- LuAuSi (No. 187): r2SCAN magnetization M 0.00 Bohr magnetons per atom
- BaO (P4/nmm): r2SCANh magnetization M 0.00 Bohr magnetons per atom
- CoO(OH) (No. 160): r2SCAN magnetization M 0.00 Bohr magnetons per atom
- BaB2O3F2 (No. 185): r2SCAN magnetization M 0.00 Bohr magnetons per atom
- TlBa2MnO5 (No. 46): r2SCAN+U magnetization M 0.00 Bohr magnetons per atom
- Li5Ba3Ga (No. 189): r2SCAN+rVV10 magnetization M 0.00 Bohr magnetons per atom
- V6Cr3B2C7 (No. 38): PBE magnetization M 0.00 Bohr magnetons per atom
- PtZr4GeTe4 (No. 10): PBE magnetization M 0.00 Bohr magnetons per atom
- alpha-RbAlF4 (No. 127): PBE magnetization M 0.00 Bohr magnetons per atom
- Li2NiTiO4 (No. 10): r2SCAN+U magnetization M 0.00 Bohr magnetons per atom
- HfAuAl (No. 62): r2SCAN magnetization M 0.00 Bohr magnetons per atom
- Sr2FeSiO6 (No. 225): PBE+U magnetization M 0.60 Bohr magnetons per atom
- V2FeSi6 (No. 21): PBE magnetization M 0.00 Bohr magnetons per atom
- Ba2ZrTiO6 (No. 225): r2SCAN+U magnetization M 0.00 Bohr magnetons per atom
- CsMgScSe3 (Cmcm): r2SCAN+rVV10 magnetization M 0.00 Bohr magnetons per atom
- Li2GdPt2As2 (No. 166): r2SCAN (remark: the magnetic order is undecided) magnetization M 0.00 Bohr magnetons per atom
- LuOs2Si2 (I4/mmm): PBEsol magnetization M 0.00 Bohr magnetons per atom
- PbF4 (No. 121): r2SCAN magnetization M 0.00 Bohr magnetons per atom
- CaZn2P2 (No. 164): HSE06 magnetization M 0.00 Bohr magnetons per atom
- Ca2FeH6 (No. 225): r2SCAN magnetization M 0.00 Bohr magnetons per atom
- KMg(CO3)(HCO3) (P1): PBE0 magnetization M 0.00 Bohr magnetons per atom
- MgHF3·H2O (P1): r2SCAN magnetization M 0.00 Bohr magnetons per atom
- Rb4IBr3 (No. 229): rev-vdW-DF2 magnetization M 0.00 Bohr magnetons per atom
- LuPaRh2 (No. 11): r2SCAN magnetization M 0.00 Bohr magnetons per atom
- EuPdGa (Pnma): PBE magnetization M 0.00 Bohr magnetons per atom
- Rb2LiGaF6 (No. 225): PBEsol magnetization M 0.00 Bohr magnetons per atom
- TiOI (Pmmn): r2SCAN+rVV10 (remark: the magnetic order is undecided) magnetization M 0.33 Bohr magnetons per atom
- Mo5Te7Se3 (R3m): r2SCAN+rVV10 magnetization M 0.00 Bohr magnetons per atom
- TiRuAs (No. 157): r2SCAN+rVV10 magnetization M 0.00 Bohr magnetons per atom
- WMoF6 (P2/c): r2SCAN+U magnetization M 0.00 Bohr magnetons per atom
- Cu2B2O5 (P-1): r2SCAN magnetization M 0.00 Bohr magnetons per atom
- Li5GaPb (No. 160): r2SCAN magnetization M 0.00 Bohr magnetons per atom